First-principles data

crystal; case; theory; remark; log10 k_des(200 °C) in s⁻¹; log10 k_des(300 °C) in s⁻¹; log10 k_des(400 °C) in s⁻¹
adsorbed SiH₂Br₂ on Si-terminated NbSi₂(101̄2); -; detailed balance with unit sticking on optB88-vdW//rev-vdW-DF2; "the same calculation in rev-vdW-DF2 missed its lab check on binding energies; some starts fell apart, so it may be short-lived"; 7.5; 9.1; 10.2
atomically adsorbed bromine on the silicon-terminated (210) face of TiSi (indexed with b < c < a); -; detailed balance with unit sticking on r²SCAN+rVV10//rev-vdW-DF2; the same calculation in rev-vdW-DF2 missed its lab check on binding energies; -20.6; -14.6; -10.4
HF/Ir(111) adsorption system; -; detailed balance with unit sticking on optB88-vdW//rev-vdW-DF2; the same calculation in rev-vdW-DF2 missed its lab check on binding energies; 11.7; 11.9; 12.0
MoOF₄/Mo(321) adsorption system; -; detailed balance with unit sticking on rev-vdW-DF2; "this method missed its lab check on binding energies; some starts fell apart, so it may be short-lived"; -28.8; -20.8; -15.1
Al(N(CH₃)₂)2F on Al-terminated Al₃Ti(110); -; detailed balance with unit sticking on RPBE//rev-vdW-DF2; the same calculation in rev-vdW-DF2 missed its lab check on binding energies; 5.5; 8.0; 9.7
SiFI₃ on the Si-terminated IrSi(011) surface (axes b < a < c); -; detailed balance with unit sticking on r²SCAN+rVV10//rev-vdW-DF2; "the same calculation in rev-vdW-DF2 missed its lab check on binding energies; some starts fell apart, so it may be short-lived"; 8.2; 9.7; 10.7
adsorbed MoO₂Br₂ on Si-terminated Mo₃Si(110); -; detailed balance with unit sticking on r²SCAN+rVV10//rev-vdW-DF2; the same calculation in rev-vdW-DF2 missed its lab check on binding energies; -19.1; -12.6; -8.0
SiF₃N(CH₃)₂ adsorbed at the Si-terminated (011) face of MnP-structured RhSi, with axes b < a < c; -; detailed balance with unit sticking on rev-vdW-DF2; this method missed its lab check on binding energies; 9.5; 10.9; 11.9
SiH3CH3 adsorbed on Si-terminated PtSi(011) (axes b < a < c); -; detailed balance with unit sticking on rev-vdW-DF2; this method missed its lab check on binding energies; 12.0; 12.4; 12.6
Si₃H₈ adsorbed on the (010) surface of ScSi with mixed Sc/Si termination (lattice parameters c < a < b); -; detailed balance with unit sticking on rev-vdW-DF2; "this method missed its lab check on binding energies; some starts fell apart, so it may be short-lived"; -4.9; -0.6; 2.4
Ni(CH2CHCH2)2 adsorbed on Ni-terminated δ-Ni2Si(100) (axes b < a < c); -; detailed balance with unit sticking on rev-vdW-DF2; this method missed its lab check on binding energies; -12.1; -6.9; -3.2
TiBr3 adsorbed on N/Ti-terminated TiN(100); -; detailed balance with unit sticking on r²SCAN+rVV10//rev-vdW-DF2; the same calculation in rev-vdW-DF2 missed its lab check on binding energies; -20.0; -13.5; -8.9
SiI2 adsorbed on Ni/Si-terminated NiSi(010) (axes b < a < c); -; detailed balance with unit sticking on RPBE//rev-vdW-DF2; the same calculation in rev-vdW-DF2 missed its lab check on binding energies; -3.7; 0.0; 2.5
EtCpH adsorbed on Al/Ir-terminated IrAl(110); EtCpH: 1-ethylcyclopentadiene; detailed balance with unit sticking on r²SCAN+rVV10//rev-vdW-DF2; the same calculation in rev-vdW-DF2 missed its lab check on binding energies; -6.4; -1.9; 1.1
EtCpH(ads) on Ru(101̄5); EtCpH: 1-ethylcyclopentadiene; detailed balance with unit sticking on r²SCAN+rVV10//rev-vdW-DF2; the same calculation in rev-vdW-DF2 missed its lab check on binding energies; -18.0; -11.6; -7.1
Al(C₂H₅)Br₂* on Al/Sc-terminated Al₃Sc(111); -; detailed balance with unit sticking on r²SCAN+rVV10//rev-vdW-DF2; "the same calculation in rev-vdW-DF2 missed its lab check on binding energies; some starts fell apart, so it may be short-lived"; -4.4; -0.7; 1.9
SiCl2I2 adsorbed on Si-terminated NiSi2(111); -; detailed balance with unit sticking on r²SCAN+rVV10//rev-vdW-DF2; the same calculation in rev-vdW-DF2 missed its lab check on binding energies; 11.5; 12.4; 13.0
AlCl/Ni(111) adsorption system; -; detailed balance with unit sticking on r²SCAN+rVV10//rev-vdW-DF2; the same calculation in rev-vdW-DF2 missed its lab check on binding energies; -18.7; -12.7; -8.6
adsorbed Ti(C₆H₆)₂ on the Si termination of C49-TiSi₂(021) (indexed with a < c < b); -; detailed balance with unit sticking on rev-vdW-DF2; this method missed its lab check on binding energies; 8.4; 9.8; 10.8
CH₃* on Si/Ti-terminated Ti₅Si₃(0001); -; detailed balance with unit sticking on r²SCAN+rVV10//rev-vdW-DF2; "the same calculation in rev-vdW-DF2 missed its lab check on binding energies; run without spin, with rev-vdW-DF2's change with spin added; the program warned about an electronic state"; -15.5; -9.9; -5.9
CH₃CH(CH₃)NCH₂* on Al/Co-terminated CoAl(110); -; detailed balance with unit sticking on optB88-vdW//rev-vdW-DF2; the same calculation in rev-vdW-DF2 missed its lab check on binding energies; -2.8; 0.9; 3.5
Al(N(CH₃)₂)3 adsorbed on Al/Rh-terminated RhAl(110); -; detailed balance with unit sticking on RPBE//rev-vdW-DF2; the same calculation in rev-vdW-DF2 missed its lab check on binding energies; 10.7; 12.2; 13.1
EtCpH adsorbed on Al/Ni-terminated NiAl(110); EtCpH: 1-ethylcyclopentadiene; detailed balance with unit sticking on rev-vdW-DF2; this method missed its lab check on binding energies; 10.0; 11.3; 12.2
SiCl3OH adsorbed on Mo/Si-terminated tetragonal MoSi2(110); -; detailed balance with unit sticking on optB88-vdW//rev-vdW-DF2; the same calculation in rev-vdW-DF2 missed its lab check on binding energies; -1.1; 2.0; 4.1